DFT results

Q: What does r2SCAN molecular dynamics give for the recoil ejection of Si from the surface of NH2/H co-terminated Si(100)-(2×1), one of each per dimer, NH2 aligned on one side of the row (one trajectory following a 13.48 eV push of Si directly away from the surface along its normal, 4 Si-Si bonds holding it, 3.49 Å beneath the uppermost atom, 1.18 nm² cell at 0 K)?
A: The force on silicon directed back towards the surface at 5.71 fs is 5.43 eV/Å, the force on silicon directed back towards the surface at 12.06 fs is 5.23 eV/Å, the force on silicon directed back towards the surface at 18.11 fs is 3.64 eV/Å, the force on silicon directed back towards the surface at 26.26 fs is 3.33 eV/Å, the force on silicon directed back towards the surface at 34.95 fs is 1.65 eV/Å and the force on silicon directed back towards the surface at 45.81 fs is 0.72 eV/Å.

Q: What does r2SCAN molecular dynamics give for the recoil ejection of Si from the surface of bare C54-TiSi2(001) (kick 25° from the outward normal at a random open azimuth to the Si atom, which has 4 Si-Ti and 3 Si-Si bonds to the surface and is outermost, 1.57 nm² cell at 0 K, one trajectory after a recoil of 8.072 eV)?
A: The force on silicon directed back towards the surface at 67.03 fs is 1.30 eV/Å, the force on silicon directed back towards the surface at 84.95 fs is 0.92 eV/Å, the force on silicon directed back towards the surface at 104.61 fs is 0.56 eV/Å and the force on silicon directed back towards the surface at 130.42 fs is 0.24 eV/Å.

Task: estimate the r2SCAN molecular dynamics result for the recoil ejection of Si from the surface of bare 4H-SiC(11-20) (14.0 eV primary knock-on atom Si, 0.23 Å deeper than the outermost atom, 3 Si–C bonds to the slab, directed along the normal toward vacuum, 1.07 nm² cell, 0 K, one simulation).
Answer: force on silicon directed back towards the surface at 5.59 fs 3.93 eV/Å, force on silicon directed back towards the surface at 11.55 fs 4.27 eV/Å, force on silicon directed back towards the surface at 16.89 fs 3.59 eV/Å, force on silicon directed back towards the surface at 23.88 fs 4.98 eV/Å, force on silicon directed back towards the surface at 32.11 fs 4.35 eV/Å and force on silicon directed back towards the surface at 42.21 fs 3.11 eV/Å